At the EAM (force field) level, Ti₂WMoAl₁₂ (I4/mmm, No. 139) (remark: doubtful: it relaxed to a cell whose proportions differ from the given one's by over 8%; without LO-TO splitting) shows a top zone-centre optical mode of 284 cm-1.